First-principles data

r2SCAN, for the best-conducting or the mean polarisation gives Mo2NaS4 (C2/m, no. 12) a threshold energy for interband transitions to give ε″ = 1 (most conductive or averaged polarisation) of 0.67 eV and an energy of the lowest-lying plasmon mode for the most conducting or the mean polarization of 0.62 eV.